DFT results

Crystal, Symmetry, Theory, Remark, E_f [eV/atom]
Fe3CoPt4Ni6, Pm, GGA-PBEsol, -, 0.01
Hf2InB2, Cmmm, MS0, doubtful: it includes the strain energy of another functional's geometry, -0.60
NiAs-type niobium monosulfide, -, HSE, doubtful: it includes the strain energy of another functional's geometry, -1.07
AgP2F12, P-1, r²SCAN, doubtful: it includes the strain energy of another functional's geometry, -2.46
W4ReMo3Sn4, Amm2, r²SCAN, -, 0.06
Mg5AuZn2, I4/mcm, PET-OMAD-S (machine-learned potential), -, -0.22
Sc2Mn3Ge, P6_3/mmc, MACE-MPA-0 (machine-learned potential), -, -0.38
Cr2TaNbC4, R-3m, r²SCAN, -, -0.34
SbSeS, Cm, TM, doubtful: it includes the strain energy of another functional's geometry, -0.27
Lu2NbVO8, I-4m2, GGA-PBEsol, -, -3.09
WPt9In2, P4/mmm, PET-MAD-S 1.6 (machine-learned potential), -, -0.38
RuIr3Pt2Ni2Si8, Cm, N12, -, -0.75